Ge-substituted wurtzite Al0.67Sc0.33N (cation-site fraction 12.5%) with compensating cation vacancies (cation-site fraction 4.17%), stress-free, one quasi-random Al24Sc16Ge6N48 cell by LDA -> longitudinal bulk acoustic wave velocity along the c axis, open circuit 8.03 km/s
trimethylsilylated α-cristobalite SiO2(101) (2.4 OSiMe3/nm², 2.4 OH/nm²), F atom (in F2N; bonded to N; one of 2 alike) of reacted NF3 (split into CH3F2N (with CH3 from the slab, with no bond to the surface) and F (on Si)), coverage 0.61 per nm² by r2SCAN on r2SCAN+rVV10 geometries (remark: one of several forms of this termination; other products may be lower) -> net Bader charge of the fluorine atom in the ground state -0.37 e, Bader charge of F with the core hole (hole charge included) 0.17 e, adsorbate's uptake of Bader electrons in response to core ionisation (overstates the charge transfer) 0.26